DFT results

HSE06 predicts that Ta3Te4 (P63/m) has a density of states within about 0.4 eV of the Fermi energy of 0.278 states/eV per atom.